First-principles data

At the HSE06-D3(BJ)//r2SCAN+rVV10 level, the reaction O-H* + Ta(NMe2)5 → O-Ta(NMe2)4* + HNMe2 (Ta(NMe2)5 = pentakis(dimethylamido)tantalum) on methylated amorphous SiO2 with 2.8 Si-CH3/nm² and 1.4 OH/nm² (model of SiOCH) (1.45 nm² of surface per supercell) (remark: r2SCAN+rVV10 missed its lab check on barriers; one patch of a glass that a learned potential made; the slab may have a lower form) shows an activation barrier (from the adsorbed state) of 0.07 eV and a transition-state energy (relative to the separated reactants) of -0.97 eV.

According to LAK on r2SCAN geometries, an In atom (neighbours O at 2.10, 2.16, 2.22, 2.23, 2.24 and 2.27 Å; nearest metal Zn at 3.09 Å; 5.0 Å from the defect) at an O vacancy (charge +1; the missing O was bonded to 2 In, 1 Ga and 1 Zn; nearest metals Ga at 1.9 Å, Zn at 2.0 Å, In at 2.2 Å, In at 2.3 Å and In at 3.7 Å) in amorphous InGaZnO4 quenched at 270 K/ps (remark: a learned potential made the glass; it may ionize in a larger cell; this form is never the stable one in HSE06) has a net s spin on the atom (in its PAW sphere) of 0.007 electrons, a net p spin on the atom (in its PAW sphere) of 0.003 electrons and a net d spin on the atom (in its PAW sphere) of 0.001 electrons.